## substitutional Ti on the Ta site in amorphous Ta50N32O18, mean value over the sites sampled
RPBE on r²SCAN geometries results
remark: not checked against measurements; a learned potential made the glass; sites were chosen for an easy hop of the host's atom
binding energy with an adjacent tantalum vacancy, positive when binding is favorable: -0.08 eV
activation energy offset from tantalum self-diffusion by vacancy hopping (migration energy difference minus vacancy binding energy): -0.32 eV